DFT results

With DFT-r2SCAN, we obtain for Cd2OSe [I-42d, tetragonal] (T/K = 300) an upper cut-off frequency enclosing 50% of the integrated spectral thermal conductivity κ(ω) for 100 nm grains of 42 cm⁻¹ and an upper cut-off frequency enclosing 90% of the integrated spectral thermal conductivity κ(ω) for 100 nm grains of 108 cm⁻¹.
Calculations on CrMoSiO6 [P42nm, tetragonal] (T/K = 600) with r2SCAN+U yield an upper cut-off frequency enclosing 50% of the integrated spectral thermal conductivity κ(ω) for 100 nm grains of 135 cm⁻¹ and an upper cut-off frequency enclosing 90% of the integrated spectral thermal conductivity κ(ω) for 100 nm grains of 319 cm⁻¹.
With DFT-r2SCAN, we obtain for Na2Mg2P3O9N [P213, cubic] (T/K = 600) an upper cut-off frequency enclosing 50% of the integrated spectral thermal conductivity κ(ω) for 100 nm grains of 54 cm⁻¹ and an upper cut-off frequency enclosing 90% of the integrated spectral thermal conductivity κ(ω) for 100 nm grains of 188 cm⁻¹.
With r2SCAN+U, we obtain for Ba4FeRuO8 [Cmmm, orthorhombic] (T/K = 300) an upper cut-off frequency enclosing 50% of the integrated spectral thermal conductivity κ(ω) for 100 nm grains of 66 cm⁻¹ and an upper cut-off frequency enclosing 90% of the integrated spectral thermal conductivity κ(ω) for 100 nm grains of 242 cm⁻¹.
With r2SCAN+rVV10, we obtain for USb2O6 [C2/m, monoclinic] (T/K = 600) an upper cut-off frequency enclosing 50% of the integrated spectral thermal conductivity κ(ω) for 100 nm grains of 68 cm⁻¹ and an upper cut-off frequency enclosing 90% of the integrated spectral thermal conductivity κ(ω) for 100 nm grains of 398 cm⁻¹.
With r2SCAN+rVV10, we obtain for spinel Y2CdSe4 [Fd-3m, cubic] (T/K = 300) an upper cut-off frequency enclosing 50% of the integrated spectral thermal conductivity κ(ω) for 100 nm grains of 42 cm⁻¹ and an upper cut-off frequency enclosing 90% of the integrated spectral thermal conductivity κ(ω) for 100 nm grains of 125 cm⁻¹.
With r2SCAN+U, we obtain for RbCrV2O7 [P2/c, monoclinic] (T/K = 600) an upper cut-off frequency enclosing 50% of the integrated spectral thermal conductivity κ(ω) for 100 nm grains of 85 cm⁻¹ and an upper cut-off frequency enclosing 90% of the integrated spectral thermal conductivity κ(ω) for 100 nm grains of 399 cm⁻¹.
With DFT-r2SCAN, we obtain for wurtzite MgO [P63mc] (at 600 K) an upper cut-off frequency enclosing 50% of the integrated spectral thermal conductivity κ(ω) for 100 nm grains of 209 cm⁻¹ and an upper cut-off frequency enclosing 90% of the integrated spectral thermal conductivity κ(ω) for 100 nm grains of 382 cm⁻¹.
With DFT-r2SCAN, we obtain for BaTh(PO4)2 [C2/c, monoclinic] (T/K = 300) an upper cut-off frequency enclosing 50% of the integrated spectral thermal conductivity κ(ω) for 100 nm grains of 51 cm⁻¹ and an upper cut-off frequency enclosing 90% of the integrated spectral thermal conductivity κ(ω) for 100 nm grains of 280 cm⁻¹.
Calculations on GeSeS [Pmm2] (at 600 K) with r2SCAN+rVV10 yield an upper cut-off frequency enclosing 50% of the integrated spectral thermal conductivity κ(ω) for 100 nm grains of 71 cm⁻¹ and an upper cut-off frequency enclosing 90% of the integrated spectral thermal conductivity κ(ω) for 100 nm grains of 140 cm⁻¹.
Calculations on SrMg3(CO3)4 [R32, rhombohedral] (T/K = 600) with DFT-r2SCAN yield an upper cut-off frequency enclosing 50% of the integrated spectral thermal conductivity κ(ω) for 100 nm grains of 100 cm⁻¹ and an upper cut-off frequency enclosing 90% of the integrated spectral thermal conductivity κ(ω) for 100 nm grains of 310 cm⁻¹.
Calculations on Ca3IrO6 [R-3] (at 300 K) with DFT-r2SCAN yield an upper cut-off frequency enclosing 50% of the integrated spectral thermal conductivity κ(ω) for 100 nm grains of 71 cm⁻¹ and an upper cut-off frequency enclosing 90% of the integrated spectral thermal conductivity κ(ω) for 100 nm grains of 192 cm⁻¹.
Calculations on Pr3UO6Cl3 [P63/m, hexagonal] (T/K = 600) with DFT-r2SCAN yield an upper cut-off frequency enclosing 50% of the integrated spectral thermal conductivity κ(ω) for 100 nm grains of 50 cm⁻¹ and an upper cut-off frequency enclosing 90% of the integrated spectral thermal conductivity κ(ω) for 100 nm grains of 437 cm⁻¹.
With DFT-r2SCAN, we obtain for Zr3O3N2 [Cmc21, orthorhombic] (T/K = 600) an upper cut-off frequency enclosing 50% of the integrated spectral thermal conductivity κ(ω) for 100 nm grains of 87 cm⁻¹ and an upper cut-off frequency enclosing 90% of the integrated spectral thermal conductivity κ(ω) for 100 nm grains of 303 cm⁻¹.
With r2SCAN+rVV10, we obtain for Ba2HOBr [P3m1, trigonal] (T/K = 300) an upper cut-off frequency enclosing 50% of the integrated spectral thermal conductivity κ(ω) for 100 nm grains of 56 cm⁻¹ and an upper cut-off frequency enclosing 90% of the integrated spectral thermal conductivity κ(ω) for 100 nm grains of 100 cm⁻¹.
With r2SCAN+U, we obtain for BaMoSbO6 [P312, trigonal] (T/K = 600) an upper cut-off frequency enclosing 50% of the integrated spectral thermal conductivity κ(ω) for 100 nm grains of 59 cm⁻¹ and an upper cut-off frequency enclosing 90% of the integrated spectral thermal conductivity κ(ω) for 100 nm grains of 283 cm⁻¹.
With r2SCAN+U, we obtain for Sr4CoSbO8 [Cmmm, orthorhombic] (T/K = 300) an upper cut-off frequency enclosing 50% of the integrated spectral thermal conductivity κ(ω) for 100 nm grains of 122 cm⁻¹ and an upper cut-off frequency enclosing 90% of the integrated spectral thermal conductivity κ(ω) for 100 nm grains of 362 cm⁻¹.
Calculations on zirconium(IV) selenide [R-3m, rhombohedral] (T/K = 300) with r2SCAN+rVV10 yield an upper cut-off frequency enclosing 50% of the integrated spectral thermal conductivity κ(ω) for 100 nm grains of 59 cm⁻¹ and an upper cut-off frequency enclosing 90% of the integrated spectral thermal conductivity κ(ω) for 100 nm grains of 155 cm⁻¹.
With DFT-r2SCAN, we obtain for ordered Ba0.5Sr0.5F2 [P4/mmm, tetragonal] (T/K = 300) an upper cut-off frequency enclosing 50% of the integrated spectral thermal conductivity κ(ω) for 100 nm grains of 75 cm⁻¹ and an upper cut-off frequency enclosing 90% of the integrated spectral thermal conductivity κ(ω) for 100 nm grains of 207 cm⁻¹.
With DFT-r2SCAN, we obtain for Ca2ScVO6 [P21/c, monoclinic] (T/K = 300) an upper cut-off frequency enclosing 50% of the integrated spectral thermal conductivity κ(ω) for 100 nm grains of 128 cm⁻¹ and an upper cut-off frequency enclosing 90% of the integrated spectral thermal conductivity κ(ω) for 100 nm grains of 318 cm⁻¹.
Calculations on TiCoRuAl [F-43m, cubic] (T/K = 300) with DFT-r2SCAN yield an upper cut-off frequency enclosing 50% of the integrated spectral thermal conductivity κ(ω) for 100 nm grains of 160 cm⁻¹ and an upper cut-off frequency enclosing 90% of the integrated spectral thermal conductivity κ(ω) for 100 nm grains of 279 cm⁻¹.
Calculations on HgInAsSe [R3m, rhombohedral] (T/K = 300) with r2SCAN+rVV10 yield an upper cut-off frequency enclosing 50% of the integrated spectral thermal conductivity κ(ω) for 100 nm grains of 48 cm⁻¹ and an upper cut-off frequency enclosing 90% of the integrated spectral thermal conductivity κ(ω) for 100 nm grains of 115 cm⁻¹.
Calculations on CaY2Te2Se2 [P2/m] (at 600 K) with r2SCAN+rVV10 yield an upper cut-off frequency enclosing 50% of the integrated spectral thermal conductivity κ(ω) for 100 nm grains of 56 cm⁻¹ and an upper cut-off frequency enclosing 90% of the integrated spectral thermal conductivity κ(ω) for 100 nm grains of 138 cm⁻¹.
With DFT-r2SCAN, we obtain for BaPr2ZnO5 [I4/mcm, tetragonal] (T/K = 300) an upper cut-off frequency enclosing 50% of the integrated spectral thermal conductivity κ(ω) for 100 nm grains of 73 cm⁻¹ and an upper cut-off frequency enclosing 90% of the integrated spectral thermal conductivity κ(ω) for 100 nm grains of 243 cm⁻¹.